Simulation summary

Task: estimate the HSE06 result for In$_{3}$NPSb [P1].
Answer: theoretical band gap 0.00 eV

Task: estimate the HSE06 result for La3Cu2 [Fmmm].
Answer: density of states within about 0.4 eV of the Fermi level 0.903 states/eV per atom

Q: What does r2SCAN give for β-MnB (+1% (100) biaxial strain)?
A: The density of states within about 0.2 eV of the Fermi level is 0.212 states/eV per atom, the spin polarisation near the Fermi level is -21.15 %, the largest spin moment on one atom is 2.232 μB, the energy relative to the unstrained cell is 2.821 meV/atom and the mean in-plane stress, positive in tension is 5.371 GPa.

Task: estimate the r2SCAN result for A15 Mo$_{3}$Sn [Pm$\bar{3}$n] (-3% (001) biaxial strain).
Answer: density of states within about 0.2 eV of the Fermi level 0.550 states/eV per atom, energy relative to the unstrained cell 47.57 meV/atom and mean in-plane stress, positive in tension -16.29 GPa

Task: estimate the r²SCAN+D4 result for CaMg$_{3}$As$_{2}$N$_{6}$ [P1] (remark: doubtful: it includes the strain energy of another functional's geometry).
Answer: energy of mixing from Mg2AsN3 and Ca2AsN3 in the Cmc21 structure 15.84 meV/atom

Q: What does PBEsol give for ZrSn$_{2}$C$_{3}$ [Imm2]?
A: The density is 6.268 g/cm³, the mean distance to the nearest neighbour is 2.184 Å, the lattice constant a is 3.566 Å, the lattice constant b is 10.76 Å, the lattice constant c is 5.034 Å and the mean distance from the Sn site to its 4 nearest neighbours is 2.190 Å.

Task: estimate the r²SCAN+D3(BJ) result for CaZn$_{2}$SeO$_{6}$ [R$\bar{3}$] (using the CaZn$_{2}$TeO$_{6}$ cell parameters).
Answer: lowest optical phonon at the zone centre (negative if imaginary) 19.63 cm⁻¹, mean electronic relative permittivity 3.875, long-wavelength refractive index (mean over directions) 1.968 and birefringence (extraordinary less ordinary index) -0.172

Q: What does AK13 give for monoclinic As4SOSe4 [Cm]?
A: The mean electron effective mass is 0.53 m_e.

Q: What does HISS give for Co$_{2}$RhAl [P4/mmm]?
A: The density of states within about 0.2 eV of the Fermi level is 0.322 states/eV per atom, the spin polarisation near the Fermi level is -40.37 % and the largest spin moment on one atom is 2.073 μB.

Q: What does HISS+SOC give for Ti$_{2}$NbCu [Fm$\bar{3}$m]?
A: The volume is 15.5 Å³/atom.

Q: What does DD-r²SCANH give for Ca2In3GaTe8 [Pm]?
A: The theoretical band gap is 1.52 eV.

Q: What does LDA give for BiSb$_{3}$S$_{6}$ [Pm]?
A: The volume is 23.3 Å³/atom.

Q: What does HSE06 give for AgLiCdSiS$_{4}$ [I$\bar{4}$]?
A: The theoretical band gap is 2.84 eV.

Q: What does HSEsol give for WPtAg [P4/nmm] (+2.4% biaxial strain in the (001) plane)?
A: The theoretical band gap is 0.00 eV.

Task: estimate the LDA result for CdAu2Al [Cm] (remark: doubtful: it includes the strain energy of another functional's geometry).
Answer: formation energy -0.22 eV/atom

Q: What does PBEsol give for K2H2Se [C2/c]?
A: The elastic Debye temperature is 203.9 K.

Q: What does r²SCAN+D3(BJ) give for CuCN [P6mm] (remark: doubtful: it relaxed to a cell whose proportions differ from the given one's by over 8%)?
A: The lowest optical phonon at the zone centre (negative if imaginary) is 199.3 cm⁻¹.

Q: What does r²SCAN+D3(BJ) give for InGaAlVAs$_{4}$ [Pm] ([100] axis strained uniaxially by +2.4%)?
A: The largest spin moment on one atom is 1.919 μB, the energy relative to the unstrained cell is 3.656 meV/atom and the uniaxial stress, positive in tension is 2.056 GPa.

Q: What does PET-OMat-S (machine-learned potential) give for HfTa2V3C3 [P3m1] (remark: without LO-TO splitting)?
A: The highest zone-center phonon frequency is 623 cm-1.

Q: What does r2SCAN give for ZrIrAuZn [I$\bar{4}$m2]?
A: The density is 13.81 g/cm³, the mean distance to the nearest neighbour is 2.834 Å, the lattice constant a is 4.090 Å, the lattice constant c is 7.848 Å and the mean distance from the Au site to its 12 nearest neighbours is 2.853 Å.

Q: What does PET-OMAD-S (machine-learned potential) give for ScGaAl$_{2}$N$_{4}$ [Cmmm] ([100] axis strained uniaxially by +1.5%)?
A: The energy relative to the unstrained cell is 2.497 meV/atom and the uniaxial stress, positive in tension is 5.503 GPa.

Q: What does WC give for TiRu$_{2}$ [P$\bar{6}$m2] (using the MoRu$_{2}$ cell parameters)?
A: The theoretical band gap is 0.00 eV.

Task: estimate the HSE06 result for SbTeSe [C2/m] (remark: doubtful: it includes the strain energy of another functional's geometry).
Answer: formation energy -0.13 eV/atom

Q: What does PBEsol+U+D4 give for Zn$_{3}$Se$_{2}$Te [P3m1]?
A: The elastic Debye temperature is 252.3 K.

Task: estimate the PBEsol result for PtZn$_{3}$ [Pmm2].
Answer: density of states within about 0.2 eV of the Fermi level 0.308 states/eV per atom, mean Fermi velocity 8.824 10⁵ m/s, shear modulus (Hill average) 51.92 GPa, Young's modulus (Hill average) 139.5 GPa, Drude plasma energy (mean over directions) 7.235 eV and resistivity times mean free path, ρλ (mean over directions) 9.522 10⁻¹⁶ Ω m²

Q: What does r2SCAN give for Ca$_{4}$BiTe$_{2}$Br [I4/mmm] (external pressure of 1 GPa) (remark: without LO-TO splitting)?
A: The highest zone-center phonon frequency is 187 cm-1.

Task: estimate the optB86b-vdW+U result for BaV2PdO8 [P-3].
Answer: theoretical smallest direct gap 1.942 eV

Q: What does MACE-MPA-0 (machine-learned potential) give for InYAl [P63/mmc]?
A: The formation energy is -0.43 eV/atom.

Task: estimate the PBEsol result for TiSiC$_{2}$ [P6$_{3}$mc] (external pressure of 20 GPa) (remark: without LO-TO splitting).
Answer: highest zone-center phonon frequency 855 cm-1

Task: estimate the PBEsol result for Mg$_{4}$AsSe$_{2}$Cl [I4/mmm].
Answer: hole mass (harmonic mean over directions) 0.526 m_e, shear modulus (Hill average) 34.67 GPa, Young's modulus (Hill average) 85.87 GPa, elastic constant C11 117.0 GPa, elastic constant C12 41.83 GPa and elastic constant C13 32.64 GPa

Task: estimate the WC result for InGa4PSb4 [R3m].
Answer: density of states within about 0.2 eV of the Fermi level 0.065 states/eV per atom

Task: estimate the PBEsol result for Ag$_{2}$InBS$_{4}$ [I$\bar{4}$] (+2% (001) biaxial strain) (remark: doubtful).
Answer: static dielectric constant 11.3